Calculated properties

According to r2SCAN+rVV10, the F-43m InP(110)/F-43m GaSb(110) heterojunction (remark: this method missed its lab check) has a conduction band step from GaSb to InP of -0.25 eV.
According to r2SCAN+rVV10 with HSE06 band edges, the F-43m GaSb(110)/I-42d CuAlTe2(110) heterojunction (remark: this method missed its lab check) has a conduction band step from CuAlTe2 to GaSb of -0.74 eV.
According to DFT-HSE06, the F-43m GaP(110)/F-43m ZnS(110) heterojunction (remark: this method missed its lab check) has a conduction band step from ZnS to GaP of -0.06 eV.
At the r2SCAN+rVV10 with dielectric-dependent hybrid r2SCAN band edges level, the F-43m GaAs(100)/F-43m AlAs(100) heterojunction, lattice match 2 (remark: this method missed its lab check) shows a conduction band step from AlAs to GaAs of -0.24 eV. Experiment gives the interface of GaAs with AlAs a conduction band offset of 0.29 eV (AlAs's edge is the higher, 300 K).
According to DFT-HSE06, F-43m CdTe(110) on F-43m InSb(110) (remark: this method missed its lab check) has a conduction band step from InSb to CdTe of 0.45 eV.
At the DFT-HSE06 level, the F-43m AlAs(110)/I-42d CuInS2(110) heterojunction (remark: this method missed its lab check) shows a conduction band step from CuInS2 to AlAs of 1.01 eV.
At the r2SCAN+rVV10 with HSE06 band edges level, the F-43m BP(110)/F-43m GaN(110) heterojunction (remark: this method missed its lab check) shows a conduction band step from GaN to BP of 0.96 eV.
According to r2SCAN+rVV10 with dielectric-dependent hybrid r2SCAN band edges, the P6_3mc InN(10-10)/Fd-3m Ge(111) heterojunction (remark: this method missed its lab check) has a conduction band step from Ge to InN of -1.06 eV.
At the r2SCAN+rVV10 with HSE06 band edges level, the F-43m BeTe(110)/Fd-3m Ge(110) heterojunction (remark: this method missed its lab check) shows a conduction band step from Ge to BeTe of 0.61 eV.
At the DFT-HSE06 level, the F-43m ZnS(100)/F-43m AlP(100) heterojunction, lattice match 2 (remark: this method missed its lab check) shows a conduction band step from AlP to ZnS of 0.88 eV.
According to r2SCAN+rVV10 with dielectric-dependent hybrid r2SCAN band edges, I-42d CuGaTe2(110) on I-42d CuAlTe2(110) (remark: this method missed its lab check) has a conduction band step from CuAlTe2 to CuGaTe2 of -0.75 eV.
According to r2SCAN+rVV10 with dielectric-dependent hybrid r2SCAN band edges, F-43m ZnSe(100) on F-43m GaAs(100), fit 2 (remark: this method missed its lab check) has a conduction band step from GaAs to ZnSe of 0.64 eV. When the interface of GaAs with ZnSe is measured, the conduction band offset is 0.05 eV (ZnSe's edge is the higher, (100) face, crystalline ZnSe on GaAs(100), photoemission).
According to DFT-HSE06, F-43m ZnTe(110) on F-43m GaSb(110) (remark: this method missed its lab check) has a conduction band step from GaSb to ZnTe of 0.64 eV. As measured, the interface of GaSb with ZnTe has a conduction band offset of 1.25 eV (ZnTe's edge is the higher, (110) face, crystalline ZnTe on GaSb(110), photoemission).
At the r2SCAN+rVV10 with HSE06 band edges level, the F-43m BeSe(110)/I-42d CuGaS2(110) heterojunction (remark: this method missed its lab check) shows a conduction band step from CuGaS2 to BeSe of 0.68 eV.
At the r2SCAN+rVV10 with dielectric-dependent hybrid r2SCAN band edges level, the F-43m GaP(110)/Fd-3m Si(110) heterojunction (remark: this method missed its lab check) shows a conduction band step from Si to GaP of 0.71 eV. As measured, the interface of GaP with Si has a conduction band offset of 0.1 eV (in size, film, (111) face, MBE-grown Si/GaP(111) heterojunction, C-V profiling).
At the r2SCAN+rVV10 level, I-42d CuInSe2(110) on I-42d CuGaTe2(110) (remark: this method missed its lab check) shows a conduction band step from CuGaTe2 to CuInSe2 of -0.91 eV.
According to r2SCAN+rVV10 with dielectric-dependent hybrid r2SCAN band edges, the I-42d CuInSe2(110)/F-43m InP(110) heterojunction (remark: this method missed its lab check) has a conduction band step from InP to CuInSe2 of -0.47 eV.
At the r2SCAN+rVV10 with HSE06 band edges level, the F-43m ZnTe(100)/F-43m CdS(100) heterojunction, lattice match 2 (remark: this method missed its lab check) shows a conduction band step from CdS to ZnTe of 1.27 eV.
At the r2SCAN+rVV10 with dielectric-dependent hybrid r2SCAN band edges level, the F-43m BeTe(110)/F-43m GaP(110) heterojunction (remark: this method missed its lab check) shows a conduction band step from GaP to BeTe of 0.69 eV.
According to r2SCAN+rVV10, the I-42d CuAlTe2(110)/F-43m ZnTe(110) heterojunction (remark: this method missed its lab check) has a conduction band step from ZnTe to CuAlTe2 of 0.37 eV.